crystal, case, theory, result
homogeneous gas-phase protolytic reaction between TiCl3I and HI producing TiCl2I2 and HCl, -, ωB97X-D3(BJ), newly formed Ti–I bond distance in product 1 2.49 Å; MBO of the newly formed Ti–I bond in product 1 1.31; Hirshfeld stockholder charge on the first product's titanium atom 0.29 e; newly formed H–Cl bond distance in product 2 1.28 Å; Mayer bond order between the newly bonded H and Cl atoms in the second product 0.99
saddle point for the gas-phase TiFI3 + HF → TiF2I2 + HI protonolysis reaction, on the singlet surface, ωB97X-D3(BJ), r_Ti–I (breaking bond) 2.90 Å; Mayer bond order for the Ti-I bond being cleaved 0.58; r_H–F (breaking bond) 1.23 Å; Mayer bond order for the H-F bond being cleaved 0.34; forming Ti–F bond length 1.95 Å; BO_Mayer(Ti–F) of the forming bond 0.56